According to rVV10, C32H16O6 [P2_1/c] (pressurized to 1 GPa) (remark: without LO-TO splitting) has a maximum zone-center phonon frequency (no LO-TO splitting) of 3150 1/cm.
At the SevenNet-l3i5 (machine-learned potential) level, Nb3WCo2Ge3 [Amm2] (remark: without LO-TO splitting) shows a maximum zone-center phonon frequency (no LO-TO splitting) of 284 1/cm.
At the r²SCAN level, Fe2Mn [Immm] (remark: not the ground state; doubtful; without LO-TO splitting) shows a maximum zone-center phonon frequency (no LO-TO splitting) of 255 1/cm.
At the HSE level, Ga2B2NAs3 [Amm2] (remark: without LO-TO splitting) shows a maximum zone-center phonon frequency (no LO-TO splitting) of 705 1/cm.
At the GGA-PBEsol level, NiMg3 [Pm-3m] (remark: without LO-TO splitting) shows a maximum zone-center phonon frequency (no LO-TO splitting) of 340 1/cm.
At the PET-OMat-S (machine-learned potential) level, TaNiGa2 [P4/mmm] (remark: without LO-TO splitting) shows a maximum zone-center phonon frequency (no LO-TO splitting) of 239 1/cm.
At the MACE-MPA-0 (machine-learned potential) level, InBi2Te4 [Pbam] (remark: doubtful: it relaxed to a cell whose proportions differ from the given one's by over 8%; without LO-TO splitting) shows a maximum zone-center phonon frequency (no LO-TO splitting) of 129 1/cm.
According to MACE-MPA-0 (machine-learned potential), U2PdC2 [I4/mmm] (remark: without LO-TO splitting) has a maximum zone-center phonon frequency (no LO-TO splitting) of 441 1/cm.
According to HSE12s, B2 Mo0.5W0.5 (remark: without LO-TO splitting) has a maximum zone-center phonon frequency (no LO-TO splitting) of 194 1/cm.
According to PBEsol+D3, CsClF [I4/mmm] (remark: without LO-TO splitting) has a maximum zone-center phonon frequency (no LO-TO splitting) of 415 1/cm.
According to GGA-PBEsol, TiNbAl6 [Cmmm] (remark: without LO-TO splitting) has a maximum zone-center phonon frequency (no LO-TO splitting) of 380 1/cm.
At the PET-MAD-S 1.6 (machine-learned potential) level, InTiPt6 [P4/mmm] (remark: without LO-TO splitting) shows a maximum zone-center phonon frequency (no LO-TO splitting) of 240 1/cm.